DFT results

Q: What does r²SCAN give for orthorhombic intermetallic NbRh (space group Pmma, no. 51)?
A: The Wulff shape elongation is 1.02, the flatness of the Wulff polyhedron is 1.04, the fractional area of the dominant set of symmetry-equivalent faces on the Wulff polyhedron is 16.1 %, the area-weighted mean surface energy from the Wulff construction is 2.39 J m⁻², the energy of formation for a particle 5 nanometres in size is -0.152 eV per atom and the Wulff shape sphericity Ψ is 0.95.

Task: estimate the r²SCAN result for orthorhombic YHf3N4 (yttrium hafnium nitride) (space group Cmmm, no. 65).
Answer: elastic shear modulus 171 GPa and Young's modulus 418 GPa

Task: estimate the r²SCAN result for the (110) face of tetragonal TiSnO4 (titanium tin oxide) (space group P-42_1m, no. 113).
Answer: surface energy γ 0.86 J m⁻²

Task: estimate the HSE06 result for monoclinic Y2VO5 (yttrium vanadium oxide) (space group C2/c, no. 15) (remark: the magnetic order is undecided).
Answer: maximum atomic magnetic moment μ_max 0.71 Bohr magnetons, volume magnetization μ0M 0.10 T and ferromagnetic stabilization energy relative to the lowest competing magnetic order 0.0 meV per magnetic atom

Task: estimate the the study of doping limits (r²SCAN, against HSE06's band edges) result for tetragonal LaVO4 (space group I41/amd).
Answer: EC − EF at the n-type doping limit -0.88 eV

Q: What does the study of adsorption in HSE06 (starting from r²SCAN's structures) give for the (001) surface of Y2Ru2Ga (space group Immm)?
A: The energy of hydrogen adsorption with the Heyd–Scuseria–Ernzerhof (HSE06) functional is -0.683 eV.

Q: What does r²SCAN+rVV10 give for orthorhombic LiIn2I3 (lithium indium iodide) (space group Pnma, no. 62)?
A: The elastic shear modulus is 7 GPa and the Young's modulus is 19 GPa.

Task: estimate the the study of a defect (r²SCAN+rVV10, along one configuration coordinate) result for the P_O defect in cubic CO2 (space group Pa-3, no. 205) (remark: relaxed again to a volume 8% smaller than its try's).
Answer: defect emission linewidth (FWHM) at room temperature 0.54 eV and total Huang-Rhys (HR) factor of the defect centre 2.9

Q: What does r²SCAN give for Ag16RuTa15O48 (space group R-3)?
A: The E_f is -2.14 eV per atom.

Task: estimate the r²SCAN result for cubic intermetallic La4PdIn12 (space group Im-3m, no. 229).
Answer: bulk modulus B0 62 GPa

Task: estimate the r²SCAN result for the (103) surface of Tc2Ge (space group I4/mmm).
Answer: surface energy γ 1.76 J m⁻²

Task: estimate the HSE06 result for rhombohedral Bi2TeBr (space group R-3m, no. 166).
Answer: computed energy gap 0.07 eV